Calculated properties

formula & space group & case & method & remark & result \\
\hline
the reaction CH3CH* → CH3* + CH* on Al-terminated NiAl(100) & - & - & harmonic transition-state theory on rev-vdW-DF2 & this method missed its lab check on barriers & log10 of the forward rate constant in s⁻¹ (200 °C) -6.6; log10 of the forward rate constant in s⁻¹ (300 °C) -3.1; log10 of the forward rate constant in s⁻¹ (400 °C) -0.6; log10 of the backward rate constant in s⁻¹ (300 °C, per site at unit coverages) -8.4 \\
O_i near the a-ZrO$_{2}$/a-Al$_{2}$O$_{3}$ interface & - & 0.9 Å deep in the a-Al$_{2}$O$_{3}$ layer measured from interface 1, with bonds to 2 Al and 1 Zr when charged +2, and to 3 Al when charged -2 & HISS & one site in one model; a metastable level in HSE06; the defect moves or rebonds away from this site; not converged with the cell's size; the same calculation in HSE06 missed its lab check & transition level above valence band of amorphous ZrO2 (+2/+1) 1.89 eV; transition level above valence band of amorphous ZrO2 (+1/0) 1.45 eV \\
the reaction SiH4* → SiH3* + H* on Ru(0001) precovered with 3.1 Me-amd per nm² & - & 1.59 nm² cell, Me-amd: N,N'-dimethylacetamidinate & optB88-vdW//rev-vdW-DF2 & the same calculation in rev-vdW-DF2 missed its lab check on clean surfaces' barriers; any barrier to entering the layer is left out & energy of the transition state relative to the gas-phase reactant -1.54 eV \\
otherwise clean Si(001)-(2×1) surface whose top layer is Ge & - & reaction SbH* → Sb* + H* (decomposition of an adsorbed fragment; the group's H moves to a surface Ge atom that is two bonds from its site) bridging the two atoms of one dimer (Ge and Ge), simulation box cross-sectional area: 2.36 nm2 & transition-state theory on r²SCAN+rVV10 & this method missed its lab check on barriers; a spin crossing wasn't calculated; the path was followed in a higher electronic state & log10 of the rate constant of crossing the barrier in s⁻¹ (400 °C) 7.7; log10 of the rate constant of crossing the barrier in s⁻¹ (600 °C) 8.9; log10 of the rate constant of crossing the barrier in s⁻¹ (800 °C) 9.6; log10 of the rate constant of crossing the barrier in s⁻¹ (1000 °C) 10.2 \\
α-quartz silicon(IV) oxide & - & S–Sn defect pair (S$_{\mathrm{O}}$–Sn$_{\mathrm{Si}}$), net spin moment: 1 μB for charge +3, 0 μB for charge +2, metastable defect configuration for charge +3 & DFT (r2SCAN) & it has rearranged away from the named sites; one charge is never the lowest (negative U); an unsure charge correction; one charge would lose its carrier to a band; from an extrapolated curve; such barriers missed their lab check, and real ones can be far lower & Marcus capture barrier (hole capture at charge +2) 0.63 eV \\
RuAl (ruthenium monoaluminide) & Pm$\bar{3}$m, #221 & substitutional Hf impurity at the Al site (Hf$_{\mathrm{Al}}$), chemical-potential range limited by precipitation of the pure elements or by vacancies forming spontaneously, without other compounds as competing phases & optB86b-vdW on r²SCAN geometries & not checked against measurements & solution energy (Ru-rich, Hf from bulk Hf) -1.58 eV; solution energy (Al-rich, Hf from bulk Hf) -0.32 eV \\
first transition state in the aqueous oxidation of the Si-Si bond of Si(OH)3-SiH2CH3 (a cluster model of carbon-doped silicon) by HO2⁻ & - & 3 further explicit waters, etchant at 1 mol/L, multistep oxidation; at this point: Si-O forms & B3LYP-D4/C-PCM & - & Si-Si distance (bond to the leaving group) 2.335 Å; magnitude of the imaginary frequency 141 cm-1; Si-O distance (forming bond) 2.329 Å; angle between the forming bond and the bond to the leaving group 75 degrees \\
gaseous AlCl2(hmds) & - & name: (bis(trimethylsilyl)amido)dichloroaluminium & G0W0@ωB97X-D3(BJ)//ωB97X-D3(BJ) & not checked against measurements & binding energy of occupied level 8 (counted from the highest, with levels of like energy grouped) 12.2 eV; binding energy of occupied level 9 (counted from the highest, with levels of like energy grouped) 12.9 eV; binding energy of occupied level 10 (counted from the highest, with levels of like energy grouped) 13.2 eV; binding energy of occupied level 11 (counted from the highest, with levels of like energy grouped) 13.8 eV; binding energy of occupied level 12 (counted from the highest, with levels of like energy grouped) 14.1 eV; binding energy of occupied level 13 (counted from the highest, with levels of like energy grouped) 14.5 eV \\
the gas-phase abstraction Mo((CH3)3CN)2Cl2 + SiCl3 → Mo((CH3)3CN)2Cl + SiCl4 & - & - & PW6B95-D3(BJ)//ωB97X-D3(BJ) & the same calculation in ωB97M-V missed its lab check on transition metals' reaction enthalpies & reaction enthalpy at 298 K -40.0 kJ/mol \\
bulk Sc2O3 & Ia-3 & etch reaction 1/2 Sc2O3(s) + 3 H(Me2amd)(g) → Sc(Me2amd)3(g) + 1.5 H2O(g) (Me2amd = N,N'-dimethylacetamidinate) & HSE06-D3(BJ)//r²SCAN+rVV10 & only r2SCAN+rVV10 has a lab check's verdict & overall reaction energy per atom removed 2.26 eV \\
a-GaZnO (Ga:Zn = 5:1) & - & O atom (bonded to 3 Ga; 2.81 Å from the defect) at an O vacancy with one H 3.9 Å away (charge +1; as H on metal; the missing O was bonded to 3 Ga; the metals nearest to the vacant site are Ga at 1.8 Å, Ga at 2.1 Å, Ga at 2.4 Å, Ga at 2.9 Å and Ga at 3.2 Å) & DFT (r2SCAN) & not checked against measurements; a learned potential made the glass; without the cell's charged background, about 0.2 eV higher per unit of positive charge; with the core hole its sign may differ & initial-state O 1s binding-energy shift (relative to its element's mean in the defect-free film) 0.56 eV; initial-state O 1s binding-energy shift (relative to the same atom without the defect) 0.02 eV \\
transition state of the gas-phase ligand exchange MoHCp(CO)3 + Al(CH3)3 → Mo(CH3)Cp(CO)3 + AlH(CH3)2 & - & singlet PES & ωB97X-D3(BJ) & - & Al-H distance (forming bond) 1.61 Å; Al-H Mayer bond order (forming bond) 0.67 \\